First-principles data

At the r²SCAN level, IrSi2 (space group C2/m) shows a bulk modulus B0 of 194 GPa.